orthorhombic ZrTiCo (space group Pnma) by r²SCAN -> mean imaginary relative permittivity ε″ due to interband transitions in the 800–2500 nm range 36.4, spectrally averaged (700–1350 nm) volume-normalised absorption of a small nanosphere in water 4.24 μm² per μm³, spectrally averaged (400–700 nm) volume-normalised absorption of a small nanosphere in water 9.8 μm² per μm³
orthorhombic Sr2Zn3O5 (space group Immm) by HSE06 -> N_v*K* for holes (HSE06) 5.4, smallest principal hole effective mass (HSE06) 0.48 mₑ, HSE06 hole effective mass along the heaviest direction 23.56 mₑ, minimum vertical separation between the two highest valence bands near the VBM (HSE06) 0.56 eV, assured N_v*K* for holes (HSE06) 5.4, assured DOS mass m_d* for holes from HSE06 4.05 mₑ
orthorhombic Rh2SnSb (space group Pmc21) by r2SCAN+rVV10 -> rigidity modulus 70 GPa, tensile modulus 181 GPa
Zn3BeTe4 (space group I-42m), (102) surface by r2SCAN+rVV10 -> ionisation energy 5.45 eV
monoclinic Pt5Te4 (space group P21/c) by r²SCAN -> cell volume per atom 21.9 Å3/atom
tetragonal YRh2B2C (space group I4/mmm) by r2SCAN, from the Fermi surface -> average plasma frequency 4.63 eV
Cu2CdGeTe2S2 (space group Pmn21) by r²SCAN -> E_form -0.34 eV atom⁻¹
PuNi2Ge2 (space group I4/mmm), gap: HSE06, wavelength: 248, period: 100, width: 30, height: 225 by r2SCAN, with independent particles -> real part of the film's complex refractive index at 248 nm 2.47, film extinction coefficient at 248 nm 1.85
monoclinic yttrium dititanate (Y2Ti2O7) (space group P21/c), (12-1)-oriented surface by r²SCAN (remark: may be polar) -> surface energy σ 1.18 J/m2
SrCu(TeO3)2 (space group C2/c) by r2SCAN+U -> B_0 49 GPa
monoclinic Ca2Si5N8 (space group Cc) by r²SCAN -> ρ_calc 3.07 g/cm^3, energy relative to competing phases -38 meV/atom, cohesive energy (E_coh) 5.80 eV atom⁻¹
tetragonal La2HgS4 (space group I-42d) by HSE06 -> theoretical band-gap energy 2.14 eV
monoclinic KNaMnO2 (space group C2/m) by r2SCAN+U -> cell volume per atom 17.6 Å3/atom
monoclinic barium superoxide (Ba(O2)2) (space group C2/c) by r²SCAN (remark: the magnetic order is undecided) -> net magnetization 0.40 Bohr magnetons per atom
cubic Mn2FeSi (space group F-43m) by r²SCAN -> ρ_calc 7.13 g/cm^3, energy relative to competing phases 53 meV/atom, cohesive energy (E_coh) 4.17 eV atom⁻¹, total density of states (TDOS) at E_F 0.39 per eV per atom
Pr3Sn5 (space group Cmcm), (112) surface by r²SCAN -> surface energy σ 0.64 J/m2
trigonal sulfur (S) (space group P3221) by DD-r2SCANH -> theoretical band-gap energy 3.34 eV [lab value: S (Fddd): band gap 2.5 eV]
CaFe2O4-type strontium indate, start: HSE06 by G0W0 from HSE06 (with r2SCAN's spin-orbit coupling added) -> lowest direct HSE06+G0W0 bandgap with SOC 4.39 eV, difference between the lowest direct and fundamental band gaps (E_dir − E_g) from G₀W₀ on top of HSE06, including SOC 0.05 eV
monoclinic Na3Ti8O16 (space group Pm) by r²SCAN -> cell volume per atom 10.7 Å3/atom
hexagonal Ti5Sn3O (space group P63/mcm), (10-11)-oriented surface by r²SCAN -> surface energy σ 1.43 J/m2
orthorhombic ScTi2Pb (space group Cmcm) by r²SCAN -> E_form -0.21 eV atom⁻¹
monoclinic SnNbO4 (space group Cm), (010)-oriented surface by r²SCAN -> surface energy σ 0.63 J/m2
Ba3MgNb2O9 (space group P-3m1) by a fit to the RPA's screening (on r2SCAN's bands) -> range-separation parameter μ 1.42 Å⁻¹
tetragonal CeRu2Ge2 (space group I4/mmm) by r²SCAN -> net magnetization 0.19 Bohr magnetons per atom [lab value: saturation moment per atom 0.38 μB (ThCr2Si2 type, spontaneous moment, approximate)]